First-principles data

Q: What does MACE-MPA-0 (machine-learned potential) give for tetragonal AuCaMgSi2 in I-4m2?
A: The elastic stiffness coefficient c44 is 38.27 GPa, the νH is 0.277, the vL (polycrystal) is 4.845 km/s, the vt (polycrystal) is 2.691 km/s and the Debye temperature from elastic constants is 332.0 K.

Q: What does DFT (PBEsol) give for hexagonal HfS6Zr5 in P-62m?
A: The calculated band-gap energy is 0.00 eV.

Q: What does HSE06 hybrid DFT give for trigonal LiNaNb2S4 in P-3m1?
A: The calculated minimum direct band gap is 2.106 eV.

Task: estimate the r2SCAN+D3(BJ) result for HfMo2S8 in P-3m1.
Answer: ΔHf -0.67 eV/atom